Calculated properties

Compound & Case & Method & Remark & Result \\
\hline
dried amorphous SiO2, with strained, exposed Si and 1.4 free OH per nm² & reaction Hf(NEtMe)4 → Hf(NEtMe)3* + NEtMe* (with further changes of bonds, opening one of the surface's Si-O bonds; Hf(NEtMe)4 = tetrakis(ethylmethylamido)hafnium), 1.45 nm² cell, gas at 10 Pa & transition-state theory on HSE06-D3(BJ)//r²SCAN+rVV10 & r2SCAN+rVV10 missed its lab check on sticking probabilities; a higher saddle may lie on the way; an upper limit; no saddle was found; one patch of a glass that a learned potential made; other bonds change too; the slab has a lower form & log10 of the net turnover frequency in s⁻¹ at 150 °C, neglecting competing reactions 4.1; log10 of the net turnover frequency in s⁻¹ at 250 °C, neglecting competing reactions 4.1; log10 of the net turnover frequency in s⁻¹ at 350 °C, neglecting competing reactions 4.0; log10 of the net turnover frequency in s⁻¹ at 450 °C, neglecting competing reactions 4.0 \\
amorphous Si3N4 with 4.3 NH2 and 4.3 NH per 100 Å² of surface & reaction Ru(tmm)(CO)3 → Ru(tmm)(CO)2* + CO (Ru(tmm)(CO)3 = tricarbonyl(trimethylenemethane)ruthenium) at a full inhibitor layer of CF3COOH (bound by CF3COOH + NH2* → C2O2F3* + NH3; 3.4 per nm²), less one molecule per cell,, 1.16 nm² supercell, gas pressure 10 Pa & transition-state theory on HSE06-D3(BJ)//r²SCAN+rVV10 & not checked against measurements; an unconfirmed saddle; its edge-sharing tetrahedra may be unusually reactive; one patch of a glass that a learned potential made; the slab has a lower form; with estimated vibrations & log10 of the net turnover frequency in s⁻¹ at 150 °C, neglecting competing reactions -16.0; log10 of the net turnover frequency in s⁻¹ at 250 °C, neglecting competing reactions -13.0; log10 of the net turnover frequency in s⁻¹ at 350 °C, neglecting competing reactions -10.9 \\
amorphous HfO2 with 6.7 OH per 100 Å² of surface & reaction O-H* + Hf(MeCp)2Me(OMe) → O-Hf(MeCp)2Me* + MeOH (Hf(MeCp)2Me(OMe) = methoxo(methyl)bis(methylcyclopentadienyl)hafnium) at a full inhibitor layer of acetic acid (bound by AcOH + OH* → C2H3O2* + H2O; 6.7 per nm²), less one molecule per cell,, 1.19 nm² supercell, gas pressure 10 Pa & transition-state theory on ωB97M-V//r²SCAN+rVV10 & not checked against measurements; a surface atom is drawn up, over an unknown barrier; an unconfirmed saddle; one patch of a glass that a learned potential made; other bonds change too; with estimated vibrations & log10 of the net turnover frequency in s⁻¹ at 150 °C, neglecting competing reactions -10.2; log10 of the net turnover frequency in s⁻¹ at 250 °C, neglecting competing reactions -9.1; log10 of the net turnover frequency in s⁻¹ at 350 °C, neglecting competing reactions -8.3 \\
amorphous Al2O3 with 7.2 OH per 100 Å² of surface & reaction [C5H5N]* + Mo(CO)6 → [C5H5N]Mo(CO)5* + CO at a full inhibitor layer of pyridine (bound by pyridine → pyridine*; 0.9 per nm²), 1.11 nm² supercell, gas pressure 10 Pa & transition-state theory on rev-vdW-DF2//r²SCAN+rVV10 & not checked against measurements; a product has no bond to the surface, and might desorb; from a constrained structure, not a true saddle; one patch of a glass that a learned potential made; other bonds change too; the slab has a lower form; with estimated vibrations & log10 of the net turnover frequency in s⁻¹ at 150 °C, neglecting competing reactions -20.6; log10 of the net turnover frequency in s⁻¹ at 250 °C, neglecting competing reactions -16.7; log10 of the net turnover frequency in s⁻¹ at 350 °C, neglecting competing reactions -14.1 \\
clean (0001) surface of ruthenium & reaction Hf(NMe2)4 → Hf(NMe2)3* + NMe2* (Hf(NMe2)4 = tetrakis(dimethylamido)hafnium) at a full inhibitor layer of methoxytrimethylsilane (bound by SiMe3(OMe) → SiC4H11O* + ½ H2; 2.5 per nm²), 1.57 nm² supercell, gas pressure 10 Pa & transition-state theory on rev-vdW-DF2//r²SCAN+rVV10 & not checked against measurements; from a constrained structure, not a true saddle; the inhibitors move aside, over an unknown barrier; the product can fall back, so it assumes a further step that takes 1 s; with estimated vibrations & log10 of the net turnover frequency in s⁻¹ at 150 °C, neglecting competing reactions -20.7; log10 of the net turnover frequency in s⁻¹ at 250 °C, neglecting competing reactions -20.6; log10 of the net turnover frequency in s⁻¹ at 350 °C, neglecting competing reactions -20.4 \\
bare W(110) & reaction Hf(NEtMe)4 → C12H31HfN4* + H* (by C-H scission; Hf(NEtMe)4 = tetrakis(ethylmethylamido)hafnium) at a full inhibitor layer of pyridine (bound by pyridine → C5H4N* + ½ H2; 4.7 per nm²), less one molecule per cell,, 1.48 nm² cell, gas at 10 Pa & transition-state theory on rev-vdW-DF2//r²SCAN+rVV10 & not checked against measurements; assumes that the H is carried off; the inhibitors move aside, over an unknown barrier; with estimated vibrations & log10 of the net turnover frequency in s⁻¹ at 150 °C, neglecting competing reactions -14.6; log10 of the net turnover frequency in s⁻¹ at 250 °C, neglecting competing reactions -13.2; log10 of the net turnover frequency in s⁻¹ at 350 °C, neglecting competing reactions -12.2 \\
clean (111) surface of copper & reaction HfCl4 → HfCl3* + Cl* at a full inhibitor layer of 1,3-dimethylimidazol-2-ylidene (bound by IMe → C5H7N2* + ½ H2; 3.4 per nm²), less one molecule per cell,, 1.48 nm² supercell, gas pressure 10 Pa & transition-state theory on rev-vdW-DF2//r²SCAN+rVV10 & not checked against measurements; the inhibitors move aside, over an unknown barrier; the product can fall back, so it assumes a further step that takes 1 s; with estimated vibrations & log10 of the net turnover frequency in s⁻¹ at 150 °C, neglecting competing reactions -4.4; log10 of the net turnover frequency in s⁻¹ at 250 °C, neglecting competing reactions -5.9; log10 of the net turnover frequency in s⁻¹ at 350 °C, neglecting competing reactions -6.8 \\
bare TiN(100) & reaction Mo(PhEt)2 → Mo(PhEt)* + PhEt* (Mo(PhEt)2 = bis(ethylbenzene)molybdenum) at a full inhibitor layer of trimethoxy(propyl)silane (bound by Si(nPr)(OMe)3 → SiC5H13O2* + CH3O*; 1.7 per nm²), less one molecule per cell,, 1.78 nm² cell, gas at 10 Pa & transition-state theory on r²SCAN+rVV10 & not checked against measurements; a by-product's leaving isn't counted; a spectator ligand has slipped on or left its metal; an unconfirmed saddle; its electronic state is in doubt; with estimated vibrations & log10 of the net turnover frequency in s⁻¹ at 150 °C, neglecting competing reactions -14.4; log10 of the net turnover frequency in s⁻¹ at 250 °C, neglecting competing reactions -12.0; log10 of the net turnover frequency in s⁻¹ at 350 °C, neglecting competing reactions -10.3 \\
clean (0001) surface of cobalt & reaction MoCl5 → MoCl4* + Cl* at a full inhibitor layer of acetic acid (bound by AcOH → C2H3O2* + ½ H2; 6.8 per nm²), 1.47 nm² supercell, gas pressure 10 Pa & transition-state theory on rev-vdW-DF2//r²SCAN+rVV10 & not checked against measurements; a product has no bond to the surface, and might desorb; each molecule is taken to wait as the bound ion; from a constrained structure, not a true saddle; the adsorbed precursor is ionized, so this holds only at about one per cell; the inhibitors move aside, over an unknown barrier; the product can fall back, so it assumes a further step that takes 1 s; with estimated vibrations & log10 of the net turnover frequency in s⁻¹ at 250 °C, neglecting competing reactions -10.3; log10 of the net turnover frequency in s⁻¹ at 400 °C, neglecting competing reactions -11.2; log10 of the net turnover frequency in s⁻¹ at 550 °C, neglecting competing reactions -11.7 \\
amorphous Ta2O5 with 4.7 OH per nm² & reaction O-H* + Ru(acac)3 → O-Ru(acac)2* + Hacac (Ru(acac)3 = tris(acetylacetonato)ruthenium), 1.27 nm² cell, gas at 10 Pa & transition-state theory on optB88-vdW//r²SCAN+rVV10 & r2SCAN+rVV10 missed its lab check on sticking probabilities; crowded by its periodic images; one patch of a glass that a learned potential made; the slab has a lower form & log10 of the net turnover frequency in s⁻¹ at 150 °C, neglecting competing reactions -6.6; log10 of the net turnover frequency in s⁻¹ at 250 °C, neglecting competing reactions -2.8; log10 of the net turnover frequency in s⁻¹ at 350 °C, neglecting competing reactions -1.4; log10 of the net turnover frequency in s⁻¹ at 450 °C, neglecting competing reactions -1.7 \\
model native oxide of Mo: a-MoO3, 4.1 OH nm⁻² & reaction MoCl5 → MoCl4* + Cl* at a full inhibitor layer of aniline (bound by aniline + OH* → C6H6N* + H2O; 2.7 per nm²), less one molecule per cell,, 1.46 nm² supercell, gas pressure 10 Pa & transition-state theory on HSE06-D3(BJ)//r²SCAN+rVV10 & not checked against measurements; a structure isn't fully relaxed; from a constrained structure, not a true saddle; one patch of a glass that a learned potential made; the product can fall back, so it assumes a further step that takes 1 s; with estimated vibrations & log10 of the net turnover frequency in s⁻¹ at 250 °C, neglecting competing reactions 1.6; log10 of the net turnover frequency in s⁻¹ at 400 °C, neglecting competing reactions 0.9; log10 of the net turnover frequency in s⁻¹ at 550 °C, neglecting competing reactions -1.6 \\
Cu2O(100) with 5.6 bridging OH per 100 Å² (model for the native oxide on copper) & reaction [C4H9O3P]H* + MoCl5 → [C4H9O3P]MoCl4* + HCl at a full inhibitor layer of butylphosphonic acid (bound by BuPO3H2 + OH* → PC4H10O3* + H2O; 5.6 per nm²), 1.43 nm² supercell, gas pressure 10 Pa & transition-state theory on rev-vdW-DF2//r²SCAN+rVV10 & not checked against measurements; from a constrained structure, not a true saddle; the adsorbed precursor is ionized, so this holds only at about one per cell; the final products' energy is unknown; with estimated vibrations & log10 of the net turnover frequency in s⁻¹ at 250 °C, neglecting competing reactions -43.1; log10 of the net turnover frequency in s⁻¹ at 400 °C, neglecting competing reactions -33.4; log10 of the net turnover frequency in s⁻¹ at 550 °C, neglecting competing reactions -27.2 \\